RbGdO2 [R-3m], interstitial O by r2SCAN meta-GGA => binding energy of one added O atom -0.37 eV, volume that one added O atom takes up 9.6 Å³, change of the cell's net moment with one O atom added 0.00 μB
WC/HfO2/SiO2 interface model with HfO2 and SiO2 thicknesses of 2.6 and 0.4 nm, 1 Y in its cap plane and 2 N in its oxygen plane by Tsu-Esaki tunnelling with the PBEsol/HSE06 barrier and PBEsol band mass => log10 of the gate leakage -5.76 A/cm²
ZnTe:P ([P] = 10^17.65 cm⁻³, growth temperature 450 °C, anion share 0.35) by HSE (33% exact exchange) defect and phase energies in mass action => supersaturation -0.0401 eV
Cs2NiF6 (cesium hexafluoronickelate(IV)) [Fm-3m, no. 225] by r2SCAN meta-GGA => computed band gap 2.51 eV
PdTl2 [I4/mcm, no. 140] by GGA-PBE => net moment 0.00 μB/atom
(100) ThNiSi3 surface [I4mm, no. 107] by r2SCAN meta-GGA (remark: on (100), nearest to Ni) => barrier to splitting gaseous H2 in r2SCAN 0.23 eV, barrier to splitting adsorbed H2 in r2SCAN 0.39 eV, transition-state energy for splitting H2 in r2SCAN 0.23 eV
(10-11) WB2P4 surface [P63mc, no. 186] by r2SCAN meta-GGA (remark: may be polar) => surface energy 2.18 J/m2
SrBr2·2H2O [C2/c, no. 15] by r2SCAN+rVV10 => computed least direct gap 4.92 eV
Al22Ga10In4N36 doped with mercury by VASP (PBE+U) => level above the valence edge 0.9508 eV, barrier to hole capture 0.375 eV, radiative electron capture coefficient 0.539 10⁻¹³ cm³/s
α-zirconium nitride iodide [Pmmn, no. 59] by HSE06 hybrid DFT => computed least direct gap 2.19 eV
K2HfI6 [R-3] by rev-vdW-DF2 => net moment 0.00 μB/atom
(010) PtAl12 surface [Cmmm, no. 65] by r2SCAN meta-GGA => surface energy 1.10 J/m2
Sr2CuFeO6 [Fm-3m, no. 225] by r2SCAN+U => largest atomic moment 3.30 μB, magnetisation 0.00 T, size of the spin polarisation at Fermi level 0.0 %, lead of parallel spins over the best other order -123 meV per magnetic atom
(103) SmNi2P2 surface [I4/mmm, no. 139] by learned potential, on a structure that it relaxed and DFT didn't => adsorption energy of C by a learned potential, on a structure that it relaxed and DFT didn't 3.47 eV, adsorption energy of CH3 by a learned potential, on a structure that it relaxed and DFT didn't 0.75 eV, adsorption energy of C less that of CH3 by a learned potential, on a structure that it relaxed and DFT didn't 2.73 eV
(110) Ca6GaAsO2 surface [Fm-3m, no. 225] by r2SCAN meta-GGA => work function 2.25 eV
Pt2GaPb2 [P-3m1] by r2SCAN meta-GGA => volume 23.2 Å³/atom